[r²SCAN] LaIrAl6 (P4/mmm), neutral Ir vacancy, 32-atom cell: average outward breathing displacement of the defect's nearest neighbours = 0.007 Å, largest host-atom relaxation distance = 0.093 Å
[r2SCAN+SOC] Zr2Ta3Ge4 (P21/c), (010) surface, 10.4 Å film: electron work function = 3.62 eV
[HSE] C14 TaCo2, substitutional tin impurity at the cobalt site (site 2 of 2), 1-in-24 replacement: density of states within about 0.4 eV of the Fermi energy = 0.436 states/eV per atom, spin polarisation in the vicinity of the Fermi level = 25.10 %, total magnetic moment per cell = 49.17 μB, max. atomic spin moment ms = 2.201 μB
[HSE] tetragonal BaO2 (I4/mmm), Al substituting for O, 1 in 32: calculated widest DOS gap near the Fermi level EF = 2.349 eV, calculated gap between the highest occupied and lowest unoccupied levels = 0.455 eV, total magnetic moment per cell = 1 μB, max. atomic spin moment ms = 0.109 μB
[GGA-PBEsol] Ta3TiC3Si (Cm), neutral carbon monovacancy (next to 3 Ta and 2 Ti), 24-atom supercell, referenced to the pure elements: E_f = 1.43 eV
[BEEF-vdW] Pt3Cu2 (P-3m1), (10-10) surface plane, 7.0 Å thin film (remark: doubtful: it includes the strain energy of another functional's geometry): surface formation energy = 1.85 J/m^2
[HSE12] Mg5Zn3 (P63/mcm), neutral H interstitial, 32-atom cell: density of states within about 0.4 eV of the Fermi energy = 0.264 states/eV per atom
[GGA-PBEsol] AgCu3, slab model of the (110) surface, slab thickness ca. 8 Å, Miller indices {100} in the underlying cubic lattice, In substitution at the outermost Ag positions: average nearest-neighbor distance = 2.500 Å, geometric thickness (center to center of the outermost atoms) = 6.355 Å, dNN between a substituted site and the rest of the film = 2.766 Å
[rMS-RPBEl] V4Cr3Ru (Pmmm): density of states within about 0.4 eV of the Fermi energy = 0.672 states/eV per atom
[rev-vdW-DF2] SnPtS2Te2 (Pm), neutral native tellurium interstitial, 24-atom supercell, referenced to the pure elements (remark: doubtful: it includes the strain energy of another functional's geometry): E_f = 2.38 eV
[DFT-LDA] RhNiCuZn (F-43m), (1 1 0) surface plane, 6.1 Å thin film: electron work function = 5.23 eV
[r²SCAN] Ta2MnRu3 (P4/mmm): atomic volume = 15.3 Å³ per atom